clean α-Al2O3(0001), surface Al atom (bonded to 3 O, and to Cl of the adsorbate; 0.2 Å above the adsorbate-free surface's top heavy atom) beside intact adsorbed Cl2, 0.73 nm⁻² coverage | r²SCAN+rVV10 (remark: at best metastable, as a reacted form is lower) | shortest Al–O bond length 1.69 Å | maximum bond distance r_max(Al–O) 1.73 Å | distance from surface Al to the bonded Cl atom of the adsorbate 2.36 Å